First-principles data

ωB97M-V/C-PCM//B3LYP-D4 run on hydrolysis of the Si–C bond of Si(OH)3-CH3 (a low-k organosilicate cluster model) in aqueous solution, no further explicit waters, etchant at 1 mol/L, an alternative to the lowest path found, dissociative path (remark: this method missed its lab check) finished: Gibbs free energy barrier at 25 °C (largest rise from the reactants or any preceding minimum) = 236.5 kJ/mol